First-principles data

Crystal	Case	Method	3D migration barrier [eV]
stannite-type Cu2CdSiTe4	Cu_i diffusion, ion charge: 1, path: the easiest that leads in all three directions	r2SCAN+rVV10 on a learned potential's paths	0.36